Ag1 Ga6 (P4/mmm, No. 123), Sn_Ga (12-fold site), 1 in every 24 substituted | HSE06 | density of states within about 0.4 eV of the Fermi level 0.334 states/eV per atom
ilmenite-type ZnGeO3 (R-3), Au substituting for Zn, 1 in 8 | r²SCAN (remark: doubtful: two programs disagree under PBEsol) | substitution energy 5.55 eV
Li1 Na1 Te1(100) surface (P4/nmm, No. 129), film thickness 11.2 Å | sX-LDA | calculated band gap 2.17 eV
S1 Te7 W4 (Cm, No. 8), Cl_Te (site 2 of 7), 1 in every 14 substituted | MACE-MPA-0 (machine-learned potential) (remark: doubtful: it includes the strain energy of another functional's geometry) | substitution energy -0.26 eV
Ge1 Hf1 Si2 Ti2 Zr3 (Amm2, No. 38) | HSE06 | calculated band gap 0.00 eV
Al3 Co4 Ta1(100) surface (I4/mmm, No. 139), film thickness 8.2 Å | PBEsol | surface energy 2.26 J/m²
LaLuO3 (P63/mmc), neutral O vacancy (4-fold site), 30-atom cell | r²SCAN | mean outward shift of the defect site's first shell of neighbours 0.061 Å | largest shift of a host atom 0.078 Å
Fe1 Rh1 Ta4 (P4/mcc, No. 124) | PBEsol | lowest optical phonon at the zone centre (negative if imaginary) 75.46 cm⁻¹
Ge3 Si5 W4 (Amm2, No. 38), As_Si (next to 3 Ge, 2 Si and 5 W), 1 in every 15 substituted | PBEsol | density of states within about 0.4 eV of the Fermi level 0.196 states/eV per atom
Al1 Si1 Ta4(100) surface (I422, No. 97), film thickness 12.4 Å | r²SCAN | surface energy 3.10 J/m²
double perovskite Sr₂CuOsO₆(100) surface, film thickness 10.7 Å | r2SCAN+D3(BJ)-ATM | largest spin moment on one atom 0.937 μB
Ag4 S1 Se3 Te4 Y4 (Cm, No. 8) | PBEsol | volume 25.7 Å³ per atom
Ag1 Au1 Ni2 Sn4 (C2/m, No. 12) | HSE06 | density of states within about 0.2 eV of the Fermi level 0.327 states/eV per atom
Nb2Ru, (001) film, about 10 Å thick | WC | calculated band gap 0.00 eV
MgBe2Te3 (Cc), (010) surface, 12.6 Å film | PBEsol | surface energy 0.43 J/m²
I1 O1 Rb3(112̄0) surface (P6₃/mmc, No. 194), film thickness 11.6 Å | r²SCAN | ionization potential 1.56 eV
Ga1 In1 S1 Se1(110) surface (Pmn2₁, No. 31), film thickness 11.8 Å | HSE06 (remark: doubtful: the cells may differ in a second way, such as a distortion that only some of them made, so their differences needn't come from the stated change) | calculated band gap 2.34 eV
1T-NbS₂ (P3̄m1, No. 164), C_S, 5.56% C doping | PBEsol+DMFT | largest lasting moment of a d shell in the paramagnet 0.142 μB | largest instantaneous moment of a d shell 1.673 μB
CaNiO3 (I4/mcm), (100) surface, 10.1 Å film | HSE06 (remark: doubtful: it includes the strain energy of another functional's geometry) | surface energy 0.84 J/m²
Au4 Ca3 Sn1 (R3̄m, No. 166), Ga_Sn, 1 in every 4 substituted | optB88-vdW | density of states within about 0.4 eV of the Fermi level 0.404 states/eV per atom
Bi2 Pd3 S2 (I2₁3, No. 199), neutral Biᵢ, supercell of 28 atoms | PBEsol | density of states within about 0.4 eV of the Fermi level 0.372 states/eV per atom
VMoMn2Co12 (Imm2) | PBEsol (remark: doubtful: two programs disagree under PBEsol) | density of states within about 0.4 eV of the Fermi level 1.169 states/eV per atom | spin polarisation near the Fermi level -21.79 % | largest spin moment on one atom 1.888 μB
Co6NiCu3 (P3m1) | HSE06 | density of states within about 0.4 eV of the Fermi level 0.332 states/eV per atom | spin polarisation near the Fermi level -30.59 % | largest spin moment on one atom 2.148 μB
Ir1 Sc1 Y1 Zn1, (110)-oriented film, ≈10 Å thick, Sc → Hf substitution at the outermost Sc sites | r²SCAN | work function 3.49 eV
MgZn2O3 (Pmn21), neutral Zn-on-Mg antisite, 48-atom cell, from the pure elements | LDA (remark: doubtful: it includes the strain energy of another functional's geometry) | defect formation energy 2.12 eV
Co1 Ni2 Pd1 (I4̄m2, No. 119) | optPBE-vdW | density of states within about 0.4 eV of the Fermi level 1.359 states/eV per atom | spin polarisation near the Fermi level -63.65 % | largest spin moment on one atom 1.778 μB
Co1 I1 Te1 (Pmmn, No. 59), isolated sheet, N = 3 layers | GAM | calculated band gap 0.00 eV
Mg2 Pd1 Y1(001) surface (Cmcm, No. 63), film thickness 12.4 Å | PET-OMat-S (machine-learned potential) | surface energy 0.88 J/m²
Al7 As3 P4 (C2, No. 5), Sn_P (site 2 of 2), 1 in every 8 substituted | LMBJ | net spin moment of the cell 1 μB | largest spin moment on one atom 0.261 μB
Ba1 Mg2 O8 P2 (P3̄, No. 147) | SevenNet-0 (machine-learned potential) | shear modulus (Hill average) 24.14 GPa | Young's modulus (Hill average) 64.45 GPa | elastic constant C11 104.0 GPa | elastic constant C12 50.34 GPa | elastic constant C13 45.96 GPa | elastic constant C33 94.31 GPa
MgAg2SiTe4 (I-42m) | PET-OMAD-S (machine-learned potential) | energy of formation -0.21 eV per atom
Bi1 Sc5 Se4(001) surface (Immm, No. 71), film thickness 9.7 Å | r²SCAN | work function 3.13 eV